First-principles data

Formula & Symmetry & System & Functional & Remark & Result \\
\hline
Ge1 O4 Ti1 & P6$_{3}$mc & - & DFT (PBEsol) & doubtful & atomic volume 22.6 A^3/atom \\
Hf1 N3 Zr2 & P$\bar{3}$m1 & (10$\bar{1}$0) facet, 5.5 Å thick film & DFT (PBE) & - & work function φ 3.31 eV \\